Computed values

Formula  Symmetry  Functional  Largest spin magnetic moment in an atom-centered sphere [μB]
Ti2NbIr  Ama2  r2SCAN  0.33